Computed values

compound & theory & remark & forward barrier E$_a$,fwd, referenced to the adsorbed reactant [eV] \\
\hline
SiIN(CH$_3$)$_2$* → N(CH$_3$)$_2$* + SiI* on Si-terminated tetragonal MoSi$_2$(112) & rev-vdW-DF2 & this method missed its lab check & 0.14 \\